DFT results

## C$_{16}$H$_8$N$_2$ (space group P-1), under an applied pressure of 1 GPa
non-SCC DFTB+LJ (tight binding) results
theoretical band gap: 2.12 eV

## C$_{10}$F$_8$ (space group P2$_1$/c), under an applied pressure of 1 GPa
rVV10 results
theoretical band gap: 2.89 eV

## AgNi$_3$ (space group I4/mmm)
r2SCAN meta-GGA results
theoretical band gap: 0.00 eV

## ZrNiCoSi$_2$ (space group F222)
r2SCAN meta-GGA results
theoretical band gap: 0.00 eV

## SbInF6 (space group R-3), -2.25% biaxial strain in the (0001) plane, other dimensions held
sX-LDA results
theoretical band gap: 4.31 eV

## ordered In$_{0.4}$Al$_{0.6}$N (space group C2/m), (001) biaxial strain, ε = +1%
GGA-PBEsol results
theoretical band gap: 1.96 eV

## Sr2Pb4O4BrCl3 (space group P1), -2% biaxial strain in the (001) plane
r2SCANh results
theoretical band gap: 3.23 eV

## LuLaN$_2$ (space group P4/mmm)
r2SCAN meta-GGA results
theoretical band gap: 0.00 eV